First-principles data

formula & symmetry & case & theory & remark & result \\
\hline
Si$_3$N$_4$/Al$_{0.25}$Ga$_{0.75}$N structure with polar interfaces & - & N dangling bond (backed by two Si) (charge -1; 3.5 Å into the amorphous Si3N4 from the interface at the N face (000-1) of Al0.25Ga0.75N; nearest its centre are N at 0.0 Å, Si at 1.6 Å and Si at 1.7 Å) in a stack & PBEsol on HSE06 geometries & atoms' shifts narrowly missed their lab check; one small model of the interface & initial-state N 1s binding-energy shift caused by the defect (one atom 3.3 Å from the defect's centre) -0.46 eV; initial-state Si 2p binding-energy shift caused by the defect (one atom 3.3 Å from the defect's centre) -0.52 eV \\
GaAs & F$\bar{4}$3m, #216 & Ni substituting for Ga at the As core of a 30° Shockley partial, Burgers vector 1/6⟨112⟩, line along ⟨110⟩, glide plane (111), core structure: glide set, with its core atoms paired along the line, one defect per 16.0 Å of line & HSE06 on r²SCAN geometries & the same calculation in r2SCAN missed its lab check in Si & binding energy to the dislocation (positive if they attract, charge 0) 0.54 eV \\
clean TiO$_2$(110) (rutile) & - & ligand transfer O* + COCl2 → O-COCl* + Cl*, which hands Cl to a top Ti atom (originally bonded to 5 O), 1.15 nm² surface cell & RPBE//r²SCAN+rVV10 & not checked against measurements; sensitive to the slab's thickness & activation barrier (from the adsorbed state) 0.88 eV; transition-state energy (relative to the separated reactants) 1.02 eV; reverse barrier 1.91 eV; overall barrier (largest rise from any state to a later one) 1.02 eV \\
4H-SiC & - & (Mg$_\text{Si}$ + P$_\text{C}$) complex, 4H polytype, charge +2, spin 3/2, on the quasi-cubic site of C and the quasi-cubic site of Si, about C3v symmetry, nucleus: P with 3 Si at 2.17 Å and 1 Mg at 2.39 Å, part of the defect, 3.18 Å from the atom with the most spin & PBEsol on HSE06 geometries & - & net spin on the atom (in its Voronoi cell) 0.199 electrons \\
the reaction Al(C2H5)F* → AlF* + C2H5* on Al-terminated NiAl(100) & - & - & harmonic transition-state theory on rev-vdW-DF2 & this method missed its lab check on barriers & log10 of the forward rate constant in s⁻¹ (200 °C) 7.9; log10 of the forward rate constant in s⁻¹ (300 °C) 8.7; log10 of the forward rate constant in s⁻¹ (400 °C) 9.2; log10 of the backward rate constant in s⁻¹ (300 °C, per site at unit coverages) 5.2 \\
hydroxylated α-Al$_2$O$_3$(1$\bar{1}$02) with 4.1 terminal and 4.1 bridging OH per nm² & - & ordered monolayer of the silanetriol C8H20O3Si (O-H* + R-Si(OH)3 → O-Si(OH)2R* + H2O, R = octyl), 4.11 × 10¹⁴ molecules/cm², 1 per cell & BEEF-vdW on rev-vdW-DF2 geometries & not checked against measurements; the silanes aren't cross-linked; protons moved, so the layer isn't quite the equation's product & reaction energy per molecule (from the uncoated surface and the gas, negative if favourable) -1.75 eV \\
monoclinic HfO2 & P21/c & C on O's site next to Sn on Hf's site, charge -1, spin 1/2, on the O site with 4 Hf at a mean 2.20 Å, about C1 symmetry, nucleus: O with 3 Hf at 2.08 to 2.26 Å and 1 Sn at 2.34 Å, 2.71 Å from the atom with the most spin & r²SCAN on HSE06 geometries & this charge is never the stable one; in a test radical the isotropic part was over 25% off the all-electron value & isotropic ¹⁷O hyperfine coupling a -15.6 MHz; axial ¹⁷O hyperfine coupling b (A∥ = a + 2b) -4.47 MHz \\
ordered Hf$_{0.5}$Zr$_{0.5}$O$_2$ & Pc, #7 & (N$_\text{O}$ + Y$_\text{Hf}$) complex, polar orthorhombic phase, Hf and Zr in alternate (001) planes, charge +3, spin 1/2, on the O site with 2 Hf and 1 Zr at a mean 2.11 Å, about C1 symmetry, nucleus: O with 2 Zr at 2.13 to 2.25 Å and 2 Hf at 2.13 to 2.34 Å, 2.53 Å from the atom with the most spin & HSE & - & net p spin on the atom (in its PAW sphere) 0.014 electrons \\
fluorinated bixbyite Y$_2$O$_3$(111) with 3.1 bridging F per nm² & - & recoil ejection of O from the surface, outward normal impulse on the oxygen atom, bound to the surface via 3 yttrium neighbors and recessed 0.55 Å from the highest atom, 1.94 nm² simulation cell at 0 K & r²SCAN molecular dynamics & not checked against measurements & outward kinetic energy left to the O once it has escaped (estimated after a recoil of 10.79 eV) 0.45 eV; outward kinetic energy left to the O once it has escaped (estimated after a recoil of 13.78 eV) 3.59 eV \\
hydroxylated α-cristobalite SiO$_2$(101) (single silanols, 4.9 OH/nm²) & - & gain peak (mostly the antisymmetric Si-O stretch of O bonded to two Si) in the infrared difference spectrum (after less before, reacting groups only, field normal to the surface, 20 cm-1 line width) of the step O-SiMe3* + SiH2(NEt2)2 → O-SiH2(NEt2)* + SiMe3(NEt2) (earlier: SiMe3(NMe2) binds at O-H and loses NMe2 as HNMe2), cell area 1.6 nm² & r²SCAN+rVV10 & not checked against measurements; the product may have lower forms & infrared intensity gained (per cell, as that of one line of the same height) 310 km/mol \\
a-InGaZnO$_4$ (cooled at 270 K/ps) with interstitial O & - & at a site where it rests at charge 0 as a peroxide ion, with O bonded to Zn at 2.01 Å, Zn at 2.05 Å, In at 2.34 Å, and O bonded to Zn at 2.06 Å, Ga at 2.14 Å & HSE06 (relaxed in HSE06) & a learned potential made the glass; not checked against measurements, and a related check on crystals missed; one site in one model; includes a lasting rearrangement of the glass; a lower form of another sort isn't counted & transition level below conduction band (0/-1) 0.55 eV; transition level above valence band (0/-1) 1.92 eV \\
gaseous Hf(OH)2 & - & name: dihydroxohafnium & binary-encounter-Bethe (BEB) theory on G0W0 levels//ωB97X-D3(BJ) & not checked against measurements & total electron-impact ionization cross section at 8 eV 0.621 Å²; total electron-impact ionization cross section at 10 eV 1.56 Å²; total electron-impact ionization cross section at 12 eV 2.30 Å²; total electron-impact ionization cross section at 15 eV 3.70 Å²; total electron-impact ionization cross section at 20 eV 5.66 Å²; total electron-impact ionization cross section at 30 eV 7.95 Å² \\